Relaxed structures from a DFT study of an adlayer of CH3 on Al/Cu-terminated θ-CuAl2(101)

They can include metastable forms and reference structures, such as a clean host or a free molecule. Learned potentials proposed many of the starting structures, and made any amorphous part.

A slab (Al48C15Cu24H45), relaxed in rev-vdW-DF2 with the first 30 atoms held:
132
Lattice="12.0884 0 0 -3.0221 11.6434 0 0 0 22.5" pbc="T T F"
Al 3.979 2.763 6
Al 10.023 2.763 6
Al 0.957 6.644 6
Al 7.001 6.644 6
Al -2.065 10.525 6
Al 3.979 10.525 6
Cu 0 1.254 6.348
Cu 6.044 1.254 6.348
Cu 3.022 5.135 6.348
Cu 9.066 5.135 6.348
Cu 0 9.016 6.348
Cu 6.044 9.016 6.348
Al 0.957 3.626 6.696
Al 7.001 3.626 6.696
Al 3.979 7.507 6.696
Al 10.023 7.507 6.696
Al 0.957 11.388 6.696
Al 7.001 11.388 6.696
Al 2.065 1.235 7.896
Al 8.11 1.235 7.896
Al -0.957 5.116 7.896
Al 5.088 5.116 7.896
Al 2.065 8.997 7.896
Al 8.11 8.997 7.896
Cu 3.022 3.607 8.244
Cu 9.066 3.607 8.244
Cu 0 7.488 8.244
Cu 6.044 7.488 8.244
Cu 3.022 11.369 8.244
Cu 9.066 11.369 8.244
Al 5.03 9.871 8.449
Al -1.034 9.83 8.54
Al 5.104 2.132 8.552
Al 11.136 2.084 8.589
Al 2.036 5.974 8.628
Al 8.11 5.968 8.564
Al 1.011 11.323 9.63
Al 0.954 3.567 9.819
Al 7.011 3.652 9.763
Al 10.003 7.487 9.777
Al 7.045 11.319 9.79
Al 3.997 7.508 9.882
Cu 9.098 1.985 10.109
Cu -0.112 5.894 10.06
Cu 5.947 5.896 10.083
Cu 3.106 2.079 10.206
Al 0.874 8.418 10.325
Cu 2.952 9.754 10.382
Cu 9.175 9.808 10.396
Al 1.369 0.328 10.459
Al 7.282 0.286 10.467
Al 7.267 7.92 10.462
Al 4.101 4.411 10.568
Al 9.764 4.519 10.674
Cu 5.375 9.652 10.853
Cu 5.495 2.112 11.107
Al 11.169 2.269 11.392
Al 1.956 6.098 11.598
Cu 3.623 0.354 11.946
Al 7.489 5.488 11.909
Cu -0.665 7.39 11.935
Al -0.864 9.901 12.037
Al 7.781 2.559 12.112
Cu -0.022 4.585 12.068
Al 2.228 3.257 12.225
Al 7.459 9.912 12.152
Cu 1.456 8.419 12.729
H 9.341 7.57 12.759
Al 3.666 9.555 12.842
C 11.32 1.169 13.049
H 0.119 0.525 13.094
H 10.416 0.538 13.057
H 4.663 6.928 13.169
H 5.514 8.439 13.178
Al 5.141 1.529 13.395
H 9.616 6.007 13.531
C 9.992 7.036 13.473
H 7.897 0.069 13.641
C 4.712 7.889 13.701
H -2.25 9.758 13.706
H -0.51 3.733 13.753
C 7.035 5.608 13.846
H 9.359 3.369 13.937
H 11.282 1.763 13.975
C 8.535 2.641 13.955
H 6.018 5.23 14.028
Al 0.835 10.512 13.976
H 2.639 1.516 14.124
C 2.178 2.514 14.075
Al -0.09 6.625 14.141
H 7.057 6.667 14.14
C 7.472 9.771 14.142
C 4.155 11.027 14.106
H 3.204 5.197 14.173
C -1.316 10.146 14.15
H 8.936 1.681 14.302
H 1.135 2.389 14.387
C -0.303 4.624 14.386
H 9.813 7.534 14.44
H 7.732 5.064 14.495
H 7.755 8.755 14.459
H 6.463 9.968 14.524
H -1.582 11.14 14.54
H 3.333 11.635 14.527
H 8.146 10.487 14.626
H 7.795 2.985 14.685
H 5.151 7.738 14.703
H 2.678 3.166 14.802
Al 2.872 7.748 14.775
H 5.392 3.488 15.049
H 10.857 4.706 14.983
H -1.145 9.462 14.995
H 4.631 10.609 15.009
H 0.51 4.316 15.053
C 3.056 5.791 15.087
C 5.313 2.397 15.165
H 6.207 2.048 15.703
H 2.267 5.319 15.687
H 3.99 5.715 15.676
H 4.438 2.181 15.791
C 0.952 11.056 15.888
C -0.096 7.203 16.05
H 3.221 0.199 16.06
H 1.921 11.438 16.23
H 0.074 8.264 16.27
H -1.105 6.95 16.425
C 3.131 8.67 16.509
H 3.291 9.754 16.505
H 0.69 10.205 16.535
H 0.62 6.627 16.654
H 4.042 8.204 16.929
H 2.315 8.457 17.215

A slab (Al48C16Cu24H48), relaxed in rev-vdW-DF2 with the first 30 atoms held:
136
Lattice="12.0884 0 0 -3.0221 11.6434 0 0 0 22.5" pbc="T T F"
Al 3.979 2.763 6
Al 10.023 2.763 6
Al 0.957 6.644 6
Al 7.001 6.644 6
Al -2.065 10.525 6
Al 3.979 10.525 6
Cu 0 1.254 6.348
Cu 6.044 1.254 6.348
Cu 3.022 5.135 6.348
Cu 9.066 5.135 6.348
Cu 0 9.016 6.348
Cu 6.044 9.016 6.348
Al 0.957 3.626 6.696
Al 7.001 3.626 6.696
Al 3.979 7.507 6.696
Al 10.023 7.507 6.696
Al 0.957 11.388 6.696
Al 7.001 11.388 6.696
Al 2.065 1.235 7.896
Al 8.11 1.235 7.896
Al -0.957 5.116 7.896
Al 5.088 5.116 7.896
Al 2.065 8.997 7.896
Al 8.11 8.997 7.896
Cu 3.022 3.607 8.244
Cu 9.066 3.607 8.244
Cu 0 7.488 8.244
Cu 6.044 7.488 8.244
Cu 3.022 11.369 8.244
Cu 9.066 11.369 8.244
Al 5.021 2.076 8.546
Al 11.164 2.144 8.535
Al 8.038 5.902 8.557
Al 2.09 6.007 8.608
Al -1.024 9.829 8.552
Al 5.058 9.839 8.554
Al 6.961 3.576 9.727
Al 10.043 7.438 9.668
Al 1.008 11.277 9.677
Al 7.02 11.297 9.665
Al 0.994 3.658 9.782
Al 4.007 7.534 9.938
Cu 9.056 2.062 10.09
Cu -0.091 5.915 10.085
Cu 2.989 2.041 10.213
Cu 3.145 9.833 10.218
Cu 9.021 9.855 10.304
Al 0.978 0.453 10.44
Al 3.92 4.359 10.385
Cu 5.979 5.996 10.363
Al 7.435 7.948 10.373
Al 1.259 8.205 10.422
Al 7.077 0.559 10.502
Al 9.871 4.603 10.544
Al 11.181 2.19 11.266
Cu 2.016 5.808 11.353
Al -0.722 9.774 11.522
Al 5.1 1.967 11.562
Cu 3.126 0.366 11.864
Cu 9.347 0.488 11.883
Cu 5.944 4.188 11.929
Cu -0.043 4.399 12.02
Cu 9.432 8.127 11.991
Al 7.974 5.875 12.146
Al 8.22 3.077 12.198
Al 1.544 2.433 12.284
Al 4.226 6.117 12.313
Al -0.387 7.086 12.258
Al 4.556 10.334 12.272
Al 7.617 10.053 12.561
H 4.989 8.433 12.772
H 6.581 8.015 12.963
C 5.941 8.896 13.127
H 1.111 9.963 13.373
C 0.222 10.603 13.362
C 5.118 3.026 13.491
H 10.292 4.541 13.585
C 10.358 0.142 13.733
H 4.039 3.143 13.654
H 9.823 1.102 13.805
Al 1.163 5.409 13.812
H 11.412 0.398 13.903
H 0.507 11.536 13.892
H 5.452 2.085 13.964
C -0.799 4.478 14.039
H 9.459 8.369 14.044
C 8.85 9.298 14.033
H -0.558 10.171 14.008
H 2.884 11.38 13.998
H 5.619 3.806 14.092
C 3.692 10.639 14.063
H 1.364 0.758 14.247
C 1.647 1.821 14.203
C 8.237 2.664 14.164
C 7.915 6.043 14.171
H 1.271 8.106 14.19
H 5.832 9.027 14.215
C 4.45 6.445 14.264
C 0.416 7.42 14.258
H -2.557 10.117 14.305
H 7.829 1.664 14.373
H -0.483 8.038 14.423
H -0.68 3.481 14.482
H 5.466 6.752 14.525
H 7.637 7.048 14.512
H 3.305 9.687 14.463
H 9.242 2.728 14.604
H 7.206 5.34 14.628
H 8.909 5.826 14.592
H 3.752 7.215 14.632
H 6.96 11.202 14.591
H 2.645 1.914 14.653
H 7.614 3.392 14.697
H 4.513 11.02 14.696
H 0.945 2.376 14.839
H 4.231 5.516 14.803
H -0.848 5.2 14.876
H 8.145 9.154 14.871
H 0.498 6.927 15.245
H 2.745 4.119 15.49
C 1.954 4.879 15.552
H 2.367 5.743 16.092
H 4.571 0.969 16.175
H 1.147 4.455 16.173
H 6.161 1.754 16.366
H 1.236 9.316 16.472
C 5.513 0.95 16.749
H 2.68 8.288 16.678
Al 3.35 10.817 16.739
H 5.724 9.735 16.763
H 5.874 11.511 16.828
C 2.203 9.231 16.995
C 5.273 10.654 17.176
H 5.246 1.228 17.784
H 1.971 9.116 18.068
H 5.414 10.598 18.27

A slab (Al48C16Cu24H48), relaxed in rev-vdW-DF2 with the first 30 atoms held:
136
Lattice="12.0884 0 0 -3.0221 11.6434 0 0 0 22.5" pbc="T T F"
Al 3.979 2.763 6
Al 10.023 2.763 6
Al 0.957 6.644 6
Al 7.001 6.644 6
Al -2.065 10.525 6
Al 3.979 10.525 6
Cu 0 1.254 6.348
Cu 6.044 1.254 6.348
Cu 3.022 5.135 6.348
Cu 9.066 5.135 6.348
Cu 0 9.016 6.348
Cu 6.044 9.016 6.348
Al 0.957 3.626 6.696
Al 7.001 3.626 6.696
Al 3.979 7.507 6.696
Al 10.023 7.507 6.696
Al 0.957 11.388 6.696
Al 7.001 11.388 6.696
Al 2.065 1.235 7.896
Al 8.11 1.235 7.896
Al -0.957 5.116 7.896
Al 5.088 5.116 7.896
Al 2.065 8.997 7.896
Al 8.11 8.997 7.896
Cu 3.022 3.607 8.244
Cu 9.066 3.607 8.244
Cu 0 7.488 8.244
Cu 6.044 7.488 8.244
Cu 3.022 11.369 8.244
Cu 9.066 11.369 8.244
Al 5.021 2.076 8.546
Al 11.164 2.143 8.535
Al 8.038 5.902 8.557
Al 2.089 6.007 8.608
Al -1.025 9.829 8.553
Al 5.059 9.839 8.554
Al 6.96 3.577 9.727
Al 10.042 7.438 9.666
Al 1.008 11.276 9.677
Al 7.02 11.297 9.666
Al 0.993 3.658 9.782
Al 4.007 7.534 9.937
Cu 9.055 2.063 10.091
Cu -0.092 5.915 10.085
Cu 2.988 2.041 10.212
Cu 3.145 9.833 10.218
Cu 9.021 9.854 10.305
Al 0.977 0.453 10.44
Al 3.919 4.359 10.384
Cu 5.978 5.997 10.363
Al 7.435 7.947 10.372
Al 1.259 8.204 10.422
Al 7.076 0.559 10.503
Al 9.869 4.602 10.545
Al 11.179 2.19 11.266
Cu 2.014 5.807 11.354
Al -0.723 9.773 11.522
Al 5.099 1.967 11.562
Cu 3.125 0.366 11.863
Cu 9.345 0.489 11.884
Cu 5.942 4.189 11.928
Cu -0.045 4.398 12.02
Cu 9.432 8.125 11.989
Al 7.973 5.875 12.146
Al 8.217 3.075 12.199
Al 1.542 2.434 12.284
Al 4.224 6.118 12.311
Al -0.387 7.085 12.259
Al 4.555 10.335 12.273
Al 7.616 10.056 12.561
H 4.989 8.433 12.773
H 6.581 8.017 12.96
C 5.94 8.897 13.127
H 1.11 9.963 13.371
C 0.22 10.6 13.36
C 5.113 3.028 13.489
H 4.033 3.147 13.65
H 10.29 4.541 13.584
C 10.354 0.146 13.735
H 9.82 1.106 13.809
Al 1.161 5.407 13.813
H 11.409 0.4 13.905
H 0.503 11.536 13.887
H 5.444 2.087 13.964
C -0.802 4.476 14.039
H 9.455 8.373 14.039
C 8.848 9.302 14.033
H -0.558 10.169 14.009
H 2.885 11.382 13.999
H 5.614 3.809 14.089
C 3.689 10.638 14.063
H 1.363 0.758 14.246
C 1.644 1.821 14.203
C 8.229 2.664 14.166
C 7.914 6.044 14.171
H 1.264 8.108 14.192
H 5.832 9.027 14.215
C 4.448 6.446 14.262
C 0.412 7.419 14.26
H -2.557 10.12 14.304
H 7.822 1.664 14.376
H -0.489 8.033 14.427
H -0.684 3.479 14.481
H 5.464 6.753 14.524
H 7.636 7.049 14.511
H 3.296 9.686 14.46
H 9.234 2.729 14.608
H 7.204 5.342 14.628
H 8.908 5.826 14.592
H 3.75 7.216 14.629
H 6.956 11.204 14.592
H 2.642 1.916 14.654
H 7.604 3.391 14.697
H 4.51 11.013 14.701
H 0.941 2.375 14.838
H 4.228 5.516 14.801
H -0.851 5.197 14.877
H 8.145 9.158 14.873
H 0.498 6.924 15.246
H 2.744 4.119 15.491
C 1.952 4.878 15.552
H 4.49 0.888 16.146
H 2.364 5.742 16.093
H 1.145 4.452 16.174
H 6.043 1.743 16.344
H 1.293 9.228 16.502
C 5.426 0.915 16.729
H 2.785 8.267 16.686
Al 3.342 10.822 16.741
H 5.757 9.838 16.796
H 5.837 11.62 16.816
C 2.27 9.186 17.01
C 5.269 10.749 17.184
H 5.138 1.191 17.759
H 2.059 9.059 18.087
H 5.409 10.726 18.279

A slab (Al48C16Cu24H48), relaxed in rev-vdW-DF2 with the first 30 atoms held:
136
Lattice="12.0884 0 0 -3.0221 11.6434 0 0 0 22.5" pbc="T T F"
Al 3.979 2.763 6
Al 10.023 2.763 6
Al 0.957 6.644 6
Al 7.001 6.644 6
Al -2.065 10.525 6
Al 3.979 10.525 6
Cu 0 1.254 6.348
Cu 6.044 1.254 6.348
Cu 3.022 5.135 6.348
Cu 9.066 5.135 6.348
Cu 0 9.016 6.348
Cu 6.044 9.016 6.348
Al 0.957 3.626 6.696
Al 7.001 3.626 6.696
Al 3.979 7.507 6.696
Al 10.023 7.507 6.696
Al 0.957 11.388 6.696
Al 7.001 11.388 6.696
Al 2.065 1.235 7.896
Al 8.11 1.235 7.896
Al -0.957 5.116 7.896
Al 5.088 5.116 7.896
Al 2.065 8.997 7.896
Al 8.11 8.997 7.896
Cu 3.022 3.607 8.244
Cu 9.066 3.607 8.244
Cu 0 7.488 8.244
Cu 6.044 7.488 8.244
Cu 3.022 11.369 8.244
Cu 9.066 11.369 8.244
Al 5.066 2.07 8.546
Al 11.154 2.137 8.519
Al 8.069 5.927 8.585
Al 2.114 6.023 8.583
Al -1.059 9.803 8.561
Al 5.025 9.805 8.569
Al 0.965 11.298 9.633
Al 6.986 11.304 9.612
Al 7.042 3.534 9.724
Al 0.988 3.66 9.728
Al 10.025 7.466 9.806
Al 4.004 7.513 9.898
Cu 9.122 2.042 10.139
Cu -0.07 5.957 10.119
Cu 3.048 9.814 10.15
Cu 3.033 2.031 10.207
Cu 6.008 5.947 10.327
Cu 8.962 9.901 10.287
Al 3.954 4.357 10.415
Al 7.306 8.029 10.41
Al 0.958 8.385 10.391
Al 7.316 0.347 10.493
Al 1.014 0.496 10.489
Al 9.899 4.618 10.54
Al 11.306 2.281 11.274
Al 5.189 1.885 11.47
Al 2.006 5.911 11.455
Al -0.94 9.814 11.585
Cu 3.267 0.265 11.889
Cu 9.703 0.483 11.907
Cu 6.013 4.111 11.881
Cu 0.016 4.46 12.027
Cu 9.239 8.211 12.044
Al 7.98 5.896 12.105
Cu 2.801 8.279 12.071
Al 8.336 3.109 12.217
Al 1.786 2.657 12.27
Al 2.625 10.895 12.344
Al 4.505 6.282 12.377
Al -0.618 7.024 12.378
H 5.027 9.25 12.366
Al 7.584 9.905 12.702
C 5.834 9.06 13.09
H 5.998 7.973 13.181
C 5.168 3.05 13.418
C -0.433 10.855 13.539
H 4.94 1.982 13.6
H 4.229 3.575 13.617
C 10.658 0.069 13.759
H 11.74 0.24 13.848
H 10.198 1.066 13.847
H -0.466 9.779 13.791
C -0.546 4.068 13.904
H -1.374 11.306 13.877
C 2.441 8.431 14.02
C 8.435 2.569 14.134
H -0.646 2.998 14.124
H 10.575 4.551 14.085
C 7.846 5.907 14.123
C 8.823 8.981 14.106
H 5.495 9.405 14.083
C 2.056 2.389 14.233
H 5.895 3.294 14.201
H 9.379 8.041 14.221
H 0.372 11.234 14.188
C 3.151 11.384 14.228
H 8.187 1.508 14.273
H 1.582 9.052 14.298
H 6.249 0.821 14.386
C 4.474 6.023 14.359
C -0.443 7.118 14.372
H 2.247 7.422 14.395
H 4.123 10.915 14.435
H 2.933 1.781 14.482
H 7.294 5.043 14.51
H 7.336 6.806 14.491
H 3.336 8.814 14.526
H 9.461 9.77 14.518
H 9.433 2.749 14.553
H 0.201 4.483 14.59
H 3.508 5.578 14.648
H 8.849 5.878 14.575
H 1.17 1.913 14.68
H 7.734 3.15 14.746
H 2.175 3.371 14.719
H 5.273 5.375 14.732
H 0.461 6.598 14.711
H 7.268 11.189 14.661
H -1.302 6.605 14.829
H -0.415 8.138 14.776
H 7.957 8.844 14.779
H 4.555 6.997 14.859
H 2.382 10.946 14.887
H 8.823 0.078 16.537
H 4.862 2.058 16.508
H 5.311 10.004 16.603
H 6.579 2.489 16.714
H 0.844 10.509 16.933
H 2.063 9.213 16.973
C 5.136 11.001 17.043
Al 3.239 11.548 16.956
C 5.781 1.816 17.067
C 1.827 10.223 17.345
H 5.58 2.09 18.118
H 5.479 10.941 18.09
H 1.689 10.136 18.437

A slab (Al48C16Cu24H48), relaxed in rev-vdW-DF2 with the first 30 atoms held:
136
Lattice="12.0884 0 0 -3.0221 11.6434 0 0 0 22.5" pbc="T T F"
Al 3.979 2.763 6
Al 10.023 2.763 6
Al 0.957 6.644 6
Al 7.001 6.644 6
Al -2.065 10.525 6
Al 3.979 10.525 6
Cu 0 1.254 6.348
Cu 6.044 1.254 6.348
Cu 3.022 5.135 6.348
Cu 9.066 5.135 6.348
Cu 0 9.016 6.348
Cu 6.044 9.016 6.348
Al 0.957 3.626 6.696
Al 7.001 3.626 6.696
Al 3.979 7.507 6.696
Al 10.023 7.507 6.696
Al 0.957 11.388 6.696
Al 7.001 11.388 6.696
Al 2.065 1.235 7.896
Al 8.11 1.235 7.896
Al -0.957 5.116 7.896
Al 5.088 5.116 7.896
Al 2.065 8.997 7.896
Al 8.11 8.997 7.896
Cu 3.022 3.607 8.244
Cu 9.066 3.607 8.244
Cu 0 7.488 8.244
Cu 6.044 7.488 8.244
Cu 3.022 11.369 8.244
Cu 9.066 11.369 8.244
Al -0.963 9.857 8.539
Al 5.081 9.857 8.539
Al 5.004 2.032 8.584
Al 11.048 2.032 8.585
Al 2.033 5.96 8.6
Al 8.077 5.96 8.6
Al 0.981 3.556 9.729
Al 7.025 3.556 9.729
Al 4.041 7.417 9.7
Al 10.085 7.417 9.7
Al 0.93 11.36 9.868
Al 6.975 11.36 9.868
Cu 2.96 9.842 10.108
Cu 9.004 9.842 10.108
Cu 2.98 2.086 10.303
Cu 9.024 2.085 10.303
Al 4.127 4.318 10.336
Al 10.171 4.317 10.336
Cu -0.014 5.95 10.329
Cu 6.03 5.95 10.329
Al 1.075 8.203 10.343
Al 7.12 8.203 10.343
Al 0.943 0.569 10.524
Al 6.987 0.57 10.525
Al -1.01 9.903 11.319
Al 5.034 9.903 11.318
Al 5.107 1.904 11.745
Al 11.152 1.904 11.745
Cu 3.009 8.101 11.753
Cu 9.054 8.101 11.752
Cu 0.068 4.149 11.933
Cu 6.112 4.148 11.933
Cu 3.085 0.557 12.242
Cu 9.131 0.556 12.242
Al 1.578 6.146 12.348
Al 7.623 6.145 12.348
Al 2.53 3.546 12.36
Al 8.573 3.545 12.359
Al 4.344 6.114 12.37
Al 10.388 6.113 12.37
H -0.036 7.972 12.777
H 6.012 7.972 12.775
C -0.203 9.046 12.899
C 5.842 9.046 12.898
H 0.77 9.505 13.094
H 6.812 9.508 13.096
H 2.796 9.594 13.524
H 8.841 9.589 13.532
C -0.189 2.952 13.567
C 5.855 2.951 13.567
H -1.513 11.542 13.627
H 4.539 11.55 13.627
H 0.606 2.247 13.842
H 6.649 2.245 13.842
H -0.867 9.173 13.765
H 5.174 9.171 13.762
H 10.948 2.55 13.939
H 4.904 2.55 13.941
H -0.06 3.857 14.186
H 5.986 3.856 14.186
C 2.376 0.089 14.282
C 8.426 0.087 14.288
C 2.831 3.43 14.34
C 8.875 3.428 14.338
C -1.619 6.671 14.319
C 4.425 6.673 14.319
Al 4.451 0.076 14.396
Al 10.499 0.075 14.402
C 1.378 6.217 14.361
C 7.422 6.215 14.36
H 3.586 7.354 14.504
H 9.629 7.351 14.505
C 2.446 10.019 14.485
C 8.49 10.016 14.492
H 3.619 4.13 14.639
H 9.664 4.126 14.638
H -0.705 7.204 14.562
H 5.34 7.205 14.561
H 3.125 2.446 14.699
H 9.168 2.442 14.697
H 0.538 5.629 14.741
H 6.581 5.628 14.74
H 1.253 7.256 14.701
H 7.299 7.254 14.7
H 2.283 5.832 14.828
H 8.326 5.828 14.827
H 2.111 0.931 14.932
H 8.161 0.925 14.943
H 1.919 3.715 14.875
H 7.964 3.713 14.874
H -0.603 10.818 14.904
H 5.439 10.81 14.902
H 4.337 5.828 15.016
H 10.382 5.825 15.016
H 1.826 9.252 14.979
H 7.867 9.251 14.984
H 3.324 10.184 15.127
H 9.368 10.178 15.135
C 4.908 1.064 16.049
C 10.961 1.069 16.05
H -0.036 1.208 16.125
H 5.999 1.203 16.123
H 4.432 2.03 16.259
H 10.485 2.036 16.255
H 4.63 0.376 16.87
H 10.682 0.384 16.874

A slab (Al48C16Cu24H48), relaxed in rev-vdW-DF2 with the first 30 atoms held:
136
Lattice="12.0884 0 0 -3.0221 11.6434 0 0 0 22.5" pbc="T T F"
Al 3.979 2.763 6
Al 10.023 2.763 6
Al 0.957 6.644 6
Al 7.001 6.644 6
Al -2.065 10.525 6
Al 3.979 10.525 6
Cu 0 1.254 6.348
Cu 6.044 1.254 6.348
Cu 3.022 5.135 6.348
Cu 9.066 5.135 6.348
Cu 0 9.016 6.348
Cu 6.044 9.016 6.348
Al 0.957 3.626 6.696
Al 7.001 3.626 6.696
Al 3.979 7.507 6.696
Al 10.023 7.507 6.696
Al 0.957 11.388 6.696
Al 7.001 11.388 6.696
Al 2.065 1.235 7.896
Al 8.11 1.235 7.896
Al -0.957 5.116 7.896
Al 5.088 5.116 7.896
Al 2.065 8.997 7.896
Al 8.11 8.997 7.896
Cu 3.022 3.607 8.244
Cu 9.066 3.607 8.244
Cu 0 7.488 8.244
Cu 6.044 7.488 8.244
Cu 3.022 11.369 8.244
Cu 9.066 11.369 8.244
Al -0.963 9.857 8.54
Al 5.081 9.857 8.539
Al 5.005 2.033 8.585
Al 11.049 2.032 8.585
Al 2.032 5.959 8.599
Al 8.076 5.959 8.599
Al 0.982 3.555 9.73
Al 7.026 3.556 9.73
Al 4.041 7.416 9.7
Al 10.085 7.416 9.7
Al 0.93 11.36 9.868
Al 6.975 11.36 9.869
Cu 2.959 9.842 10.107
Cu 9.004 9.842 10.107
Cu 2.982 2.085 10.304
Cu 9.025 2.085 10.304
Al 4.127 4.317 10.336
Al 10.173 4.315 10.336
Cu -0.014 5.949 10.328
Cu 6.03 5.95 10.327
Al 1.073 8.204 10.344
Al 7.117 8.204 10.344
Al 0.943 0.57 10.524
Al 6.987 0.57 10.524
Al -1.012 9.902 11.319
Al 5.032 9.902 11.318
Al 5.109 1.903 11.745
Al 11.152 1.901 11.747
Cu 3.01 8.102 11.751
Cu 9.054 8.102 11.751
Cu 0.069 4.147 11.934
Cu 6.113 4.149 11.933
Cu 3.088 0.556 12.245
Cu 9.13 0.556 12.245
Al 1.581 6.145 12.344
Al 7.624 6.146 12.344
Al 2.531 3.544 12.359
Al 8.574 3.545 12.358
Al 4.346 6.116 12.369
Al 10.389 6.114 12.368
H -0.027 7.975 12.777
H 6.017 7.975 12.778
C -0.197 9.049 12.898
C 5.846 9.05 12.898
H 0.774 9.512 13.091
H 6.817 9.513 13.089
H 2.798 9.589 13.546
H 8.841 9.59 13.546
C -0.187 2.947 13.567
C 5.855 2.948 13.565
H -1.512 11.544 13.628
H 4.531 11.547 13.625
H 0.609 2.243 13.841
H 6.65 2.245 13.841
H -0.862 9.175 13.763
H 5.183 9.177 13.763
H 4.904 2.546 13.939
H 10.952 2.546 13.944
H -0.055 3.854 14.182
H 5.984 3.854 14.183
C 2.374 0.089 14.286
C 8.417 0.09 14.285
C 2.833 3.43 14.338
C 8.876 3.43 14.337
C -1.62 6.675 14.317
C 4.424 6.676 14.318
Al 4.447 0.075 14.409
Al 10.491 0.075 14.408
C 1.377 6.215 14.356
C 7.421 6.216 14.356
H 3.582 7.354 14.503
H 9.626 7.352 14.502
C 2.443 10.019 14.503
C 8.485 10.018 14.503
H 3.622 4.129 14.638
H 9.665 4.129 14.635
H -0.708 7.21 14.56
H 5.336 7.211 14.563
H 3.127 2.445 14.697
H 9.169 2.445 14.696
H 0.534 5.628 14.733
H 6.579 5.629 14.734
H 1.252 7.254 14.696
H 7.297 7.255 14.696
H 2.279 5.828 14.826
H 8.324 5.828 14.825
H 2.108 0.931 14.935
H 8.152 0.932 14.935
H 1.921 3.714 14.874
H 7.964 3.716 14.873
H -0.61 10.817 14.908
H 5.433 10.817 14.905
H 4.338 5.829 15.015
H 10.384 5.829 15.015
H 1.82 9.254 14.995
H 7.862 9.252 14.994
H 3.318 10.184 15.149
H 9.36 10.184 15.149
C 4.909 1.073 16.054
C 10.944 1.07 16.058
H -0.054 1.219 16.13
H 6.001 1.206 16.13
H 4.44 2.045 16.255
H 10.46 2.032 16.27
H 4.625 0.393 16.88
H 10.674 0.38 16.881

A slab (Al48C16Cu24H48), relaxed in rev-vdW-DF2 with the first 30 atoms held:
136
Lattice="12.0884 0 0 -3.0221 11.6434 0 0 0 22.5" pbc="T T F"
Al 3.979 2.763 6
Al 10.023 2.763 6
Al 0.957 6.644 6
Al 7.001 6.644 6
Al -2.065 10.525 6
Al 3.979 10.525 6
Cu 0 1.254 6.348
Cu 6.044 1.254 6.348
Cu 3.022 5.135 6.348
Cu 9.066 5.135 6.348
Cu 0 9.016 6.348
Cu 6.044 9.016 6.348
Al 0.957 3.626 6.696
Al 7.001 3.626 6.696
Al 3.979 7.507 6.696
Al 10.023 7.507 6.696
Al 0.957 11.388 6.696
Al 7.001 11.388 6.696
Al 2.065 1.235 7.896
Al 8.11 1.235 7.896
Al -0.957 5.116 7.896
Al 5.088 5.116 7.896
Al 2.065 8.997 7.896
Al 8.11 8.997 7.896
Cu 3.022 3.607 8.244
Cu 9.066 3.607 8.244
Cu 0 7.488 8.244
Cu 6.044 7.488 8.244
Cu 3.022 11.369 8.244
Cu 9.066 11.369 8.244
Al 11.047 2.048 8.522
Al 5.091 2.121 8.579
Al 1.991 5.949 8.592
Al 8.157 5.987 8.606
Al -1.028 9.806 8.566
Al 5.074 9.84 8.551
Al 0.906 3.55 9.663
Al 3.985 7.449 9.697
Al 0.932 11.339 9.707
Al 7.104 3.566 9.797
Al 7.034 11.333 9.814
Al 10.019 7.498 9.862
Cu 2.937 9.799 10.107
Cu 9.12 1.983 10.203
Cu 2.961 2.09 10.166
Cu 6.144 5.933 10.181
Cu -0.056 5.955 10.202
Cu 9.044 9.818 10.207
Al 0.908 0.519 10.444
Al 3.939 4.611 10.389
Al 0.855 8.387 10.446
Al 7.201 0.327 10.485
Al 9.942 4.384 10.513
Al 7.145 8.227 10.588
Al 5.067 1.921 11.446
Al 11.182 2.061 11.53
Al 4.991 9.596 11.46
Al 1.925 5.997 11.709
Al -0.987 9.862 11.654
Cu 3.011 0.474 11.906
Cu 7.414 2.268 11.948
Cu 0.132 4.235 11.91
Cu 5.873 4.218 11.875
Cu 3.007 8.133 11.86
Al 8.055 5.758 11.962
Al 5.112 6.813 12.25
Cu 9.05 8.228 12.174
Al 2.54 3.359 12.308
Al -1.33 6.408 12.311
H 9.871 0.359 12.863
H 8.606 11.62 12.971
C 7.616 11.437 13.418
C -0.528 2.832 13.453
C 1.997 7.29 13.493
Al 7.227 9.497 13.453
C -0.355 10.758 13.536
H 0.937 7.541 13.601
H 8.436 1.991 13.67
H 3.206 0.049 13.839
H 10.526 2.656 13.796
H 0.124 2.073 13.904
H -0.251 3.791 13.929
H 8.799 4.277 13.885
C 7.932 4.955 13.875
H 2.568 8.166 13.88
H 0.298 9.929 13.853
H 6.679 1.738 14.123
H 6.994 4.406 14.066
H -1.317 10.752 14.07
H 4.699 5.165 14.218
C 5.011 6.22 14.155
H 2.256 6.475 14.187
C 2.819 3.126 14.27
C -0.941 6.142 14.275
C 8.94 8.616 14.316
H -2.056 8.659 14.259
H 10.64 0.169 14.457
C 7.72 1.739 14.495
H 3.883 2.972 14.504
H 0.015 5.643 14.486
H 2.27 2.249 14.645
H 8.054 5.745 14.631
H 4.817 9.211 14.582
H 10.348 5.547 14.738
H 5.978 6.313 14.659
H 4.285 6.819 14.718
H 7.957 0.702 14.778
H 2.464 4.002 14.839
H -0.91 7.107 14.799
H 8.663 7.697 14.849
C 5.873 9.206 14.895
H 8.707 9.464 14.998
H 2.46 11.159 15.447
H 6.036 8.314 15.514
H 6.014 10.089 15.545
H 4.77 1.122 15.749
Al 7.899 3.148 15.896
C 4.841 0.093 16.135
H 10.517 3.146 16.14
H 5.364 3.726 16.21
H 0.757 8.361 16.164
H -2.44 11.543 16.205
Al 0.069 10.872 16.412
H 1.546 1.344 16.588
C 9.649 3.453 16.743
H -0.944 8.477 16.69
C 1.451 0.265 16.78
C 6.279 3.775 16.82
C 0.051 8.939 16.784
H 9.799 4.506 17.032
H 5.391 0.153 17.092
H 6.382 4.812 17.178
H 9.69 2.868 17.68
H 6.097 3.15 17.713
H 1.175 0.152 17.843
H 0.368 8.782 17.831
